Task: estimate the r2SCAN+rVV10 result for YbYCl6 [C2].
Answer: E_exfol 9.8 meV/Å^2, E_exf 49 meV/atom, single-layer ionisation potential 8.44 eV and E_vac − E_CBM (monolayer) 7.66 eV

Q: What does r2SCAN+rVV10 give for HoTe3 [Cmcm] (remark: 4f levels left out)?
A: The E_exfol is 23.7 meV/Å^2, the E_exf is 55 meV/atom, the monolayer DOS at EF is 0.19 per eV per atom, the monolayer WF is 4.94 eV and the monolayer thickness excluding van der Waals radii is 9.03 Å.

Task: estimate the r2SCAN+rVV10 result for orthorhombic GaSb₃Se₆ [No. 36].
Answer: E_exfol 22.2 meV/Å^2, E_exf 89 meV/atom, exfoliation energy of the unrelaxed monolayer 26.8 meV/Å^2 and exfoliation energy E_exf referenced to a more stable stacking sequence 22.9 meV/Å^2

Task: estimate the r2SCAN+rVV10 result for Ta2MoTe6 [C2/m].
Answer: E_exfol 22.5 meV/Å^2, E_exf 86 meV/atom, exfoliation energy E_exf referenced to a more stable stacking sequence 23.1 meV/Å^2, monolayer DOS at EF 0.29 per eV per atom and monolayer band overlap 0.23 eV